Calculated properties

Q: What does PET-OMat-S (machine-learned potential) give for the (10-10) surface of w-BN [P63mc] (4.4 Å film)?
A: The specific surface energy is -0.4 J m⁻².

Q: What does r²SCAN+D3(BJ) give for SnSSe [P21/m]?
A: The average layer spacing d_avg is 6.116 Å.

Q: What does r2SCAN give for HfWO5 [Pm]?
A: The harmonic mean of the directional hole effective masses is 2.197 m0.

Q: What does PBE give for a neutral vacancy on the B sublattice (VB) (site 1 of 3) in MoB2 [P63/mmc] (48-atom cell)?
A: The DOS within ~0.4 eV of E_F is 0.335 states/eV per atom.

Task: estimate the PBEsol result for a (100) slab of Co2GeSi [P21] (9.1 Å film) (remark: doubtful: it includes the strain energy of another functional's geometry).
Answer: specific surface energy 1.9 J m⁻²

Task: estimate the HSE06 result for neutral antisite Hf on the Zr sublattice (HfZr) in HfZrO4 [I-4m2] (30-atom cell).
Answer: calculated largest gap near E_F 5.789 eV and calculated E_gap (HOMO-LUMO) 5.789 eV

Task: estimate the r²SCAN+rVV10 result for a (001) slab of Pd3B [Pnma] (12.1 Å film).
Answer: DOS within ~0.2 eV of E_F 0.365 states/eV per atom

Task: estimate the PBEsol result for a (11-20) slab of CdCrSe2 [R3m] (4.2 Å film).
Answer: magnetic moment per atom 1.0 μB per atom